DFT results

Ca4Ti3O10 in Pbca | r2SCAN+U | shear modulus μ 90 GPa | Young's modulus 228 GPa
Ag6 Si2 Sr1 in No. 123 | r2SCAN+rVV10 | net magnetization 0.00 μB per atom
Zn3Ga2Ge3N8 in P-4 | HSE | calculated direct gap Eg^dir 2.91 eV | calculated band gap including spin-orbit coupling 2.91 eV
K1 Sc1 Te3 Zn1 in No. 63 | r2SCAN+rVV10 | net magnetization 0.00 μB per atom
B1 N4 Zr5 in No. 87, Si at infinite dilution | r²SCAN | ΔH_sol(Si) 1.60 eV | enthalpy of dissolution per Si atom at saturation 3.51 eV | change in crystal volume on incorporating a single silicon impurity 9.3 Å3
LaRh2Ge in Cmcm, (010) surface | RPA, on RPBE's structures | CO adsorption energy E_ads calculated within the random-phase approximation (RPA) -1.39 eV
Li2 Pd1 Sn1 in No. 225 | r2SCAN+rVV10 | crystal density 6.64 g/cm³ | E_coh 3.23 eV atom⁻¹ | N(EF) 0.292 per eV per atom
Pd1 Tl2 in No. 140 | r²SCAN | calculated bandgap energy 0.00 eV [expt.: band gap 0 eV (C16, a metal, no gap)]